Calculated properties

hydrogenated a-Si containing 10 atomic percent hydrogen (represented by H12Si108), reaction Si-H + NH3 → Si-NH2 + H2 of one molecule with one Si-H bond, at a 1.5 Å bond chosen as representative, where the Si under attack has one H neighbor at 1.50 Å and three Si at 2.33, 2.35 and 2.48 Å, and the leaving H is bound to 1 Si; transition-state theory on r2SCAN+rVV10 (remark: not checked against measurements; a learned potential made the glass; other bonds change too; some cells of the glass have a lower form; may be several orders of magnitude too high; the highest of 2 saddles; no tunnelling or back reaction); log10 of the rate in s⁻¹, normalized per bond, at the equilibrium gas loading for 1 bar and 25 °C -13.3